Computed values

According to DD-RSH-CAM, C_{As} in ZrCuSiAs-type ZnLaAsO (remark: further charges may be stable) has a transition level above valence band (0/-1) of 0.50 eV and a transition level below conduction band (0/-1) of 1.07 eV. At the r2SCAN with HSE06 band edges level, Be on Al's site in Al2Se3 in Cc (site 4a at 0.16 0.4 0.49, in the growth that favours it most) (remark: further charges may be stable) shows a formation energy with Fermi level in mid gap of -0.05 eV. At the r2SCAN meta-GGA level, the trigonal Pt7Ni2(10-11) surface in P-31m, no. 162 (terminated by NiPt2 over 3 Pt) shows an outer atoms move out from slab middle (Pt) of -0.17 Å and an outer atoms move out from slab middle (Ni) of -0.22 Å. According to HSE06 hybrid DFT, Sb_{Te} in trigonal GaBiTeO6 in P312, no. 149 has a transition level above valence band (0/-1) of 0.01 eV and a transition level below conduction band (0/-1) of 3.57 eV. According to HSE06 hybrid DFT, the orthorhombic Cd4Te3S(010) surface in Pmn2_1, no. 31 (terminated by Cd over Te, from the bulk band edges) has an ionization potential of 5.91 eV. At the HSE06 hybrid DFT level, Li on Zn's site next to a vacancy of Ga in InGaZnO4 in P2/m (an ordered alloy) (remark: Li_Zn–v_Ga(-3) can rearrange into a lower defect; Li_Zn–v_Ga(-4) can rearrange into a lower defect; Li_Zn–v_Ga(-4) may not be converged; Li_Zn–v_Ga can rearrange into a lower defect) shows a transition level above valence band (-3/-4) of 2.43 eV and a transition level below conduction band (-3/-4) of 0.55 eV. At the HSE06 hybrid DFT level, V_{Mg} in cubic Hg3MgTe4 in P-43m, no. 215 (remark: further charges may be stable) shows a transition level above valence band (+3/+2) of 0.00 eV, a transition level below conduction band (+3/+2) of 0.77 eV, a transition level above valence band (+2/0) of 0.21 eV, a transition level below conduction band (+2/0) of 0.56 eV, a transition level above valence band (0/-2) of 0.42 eV and a transition level below conduction band (0/-2) of 0.34 eV. According to r2SCAN+rVV10, Nb3Cl8 in P-3m1 has an exfoliation energy of 15.6 meV/Å², an exfoliation energy of 56 meV/atom, a layer step in vacuum level of 0.03 eV and a layer net moment of 1 μB per formula unit. At the r2SCAN meta-GGA level, Co and Fe on each other's sites in FeCo3Al4 in P4/mmm (charge: 0) shows an energy to exchange two nearby atoms of 0.24 eV. At the HSE06 hybrid DFT level, vanadium at the zinc position in tetragonal Zn2SeS in P-4m2, no. 115 shows a transition level above valence band (+1/0) of 1.39 eV and a transition level below conduction band (+1/0) of 1.37 eV. According to r2SCAN with HSE06 band edges, H_{i} in WBaO4-II has a transition level above valence band (+1/0) of 3.75 eV and a transition level below conduction band (+1/0) of 1.39 eV. At the HSE06 hybrid DFT level, Cl_{O} in ferroelectric TaLiO3 (remark: further charges may be stable) shows a zero phonon line (hole capture at charge 0) of 5.10 eV, a relaxation energy (hole capture at charge 0) of 0.89 eV, a mean phonon energy (hole capture at charge 0) of 87 meV, a lower bound on the Huang Rhys factor (hole capture at charge 0) of 10.2, a classical barrier to nonradiative capture (hole capture at charge 0) of 5.02 eV and an emission peak if radiative (hole capture at charge 0) of 4.22 eV.